Crystal  Space group  Case  Method  Remark  Atomic volume [A^3/atom]
ZnCdTe₂  Pmn2₁, no. 31  -  DFT (r2SCAN)  -  32.2
TaMoSe₂Te₂  P3m1, no. 156  +0.8% (0001) biaxial strain  r2SCAN+rVV10  -  24.3
TaNbAs2P2  P-1  -  hybrid DFT (HSE06)  -  16.9
ZnCd₂S₃  P3̄m1, no. 164  -  BEEF-vdW  -  19.8
Rb₂ZrClI₃Br₂  Cm, no. 8  -  DFT (r2SCAN)  -  39.2
In3AlPAs3  R3m  -  MACE-MPA-0 (machine-learned potential)  -  27.2
La₂PtCuN  P4/mmm, no. 123  -  MS-B86bl  -  20.0
Cd₄ZnSeTe₄  I4̄m2, no. 119  -  PET-OMAD-S (machine-learned potential)  -  31.7
Ti2Ag  I4/mmm  -  SevenNet-l3i5 (machine-learned potential)  -  17.4
Sc5Co4Pt  P4/mmm  -  DFT (r2SCAN)  -  16.0
WTa₂Mo₆  P3̄1m, no. 162  -  PET-OMat-S (machine-learned potential)  -  16.3
CsRbNa₂Ti₂O₆  Amm2, no. 38  -  DFT (r2SCAN)  -  15.3
MoCo2NiAl2  I4mm  -  DFT (PBEsol)  -  11.8
YCo2SiAs  I4mm  -  hybrid DFT (HSE06)  -  15.1
HfCrN  P4/nmm, no. 129  -  PET-OMat-S (machine-learned potential)  -  12.0
SrH₂SeS  P3m1, no. 156  -  HSE06+D3(BJ)  -  21.9
TiRh₇  Fm3̄m, no. 225  +3% (001) biaxial strain  GFN1-xTB (tight binding)  -  14.6
Nb₂WTiC₄  Cm, no. 8  -  PET-OMat-S (machine-learned potential)  -  11.2
Ge₂MgS₂Te  P3m1, no. 156  -  DFT (r2SCAN)  -  23.2
TiV₂Au  F4̄3m, no. 216  -  DFT (r2SCAN)  -  14.9
Br2ICl  C2/m  -3% biaxial strain in the (001) plane  rVV10  doubtful: it relaxed to a cell whose proportions differ from the given one's by over 8%  31.8
MgGa2Se3Te  P1  +0.75% uniaxial strain along [010]  DFT (r2SCAN)  -  27.4
RuPb₂  I4/mcm, no. 140  -  r2SCAN+SOC  -  21.7
Cu2AuZn3  P4/mmm  -  rSCAN  -  13.6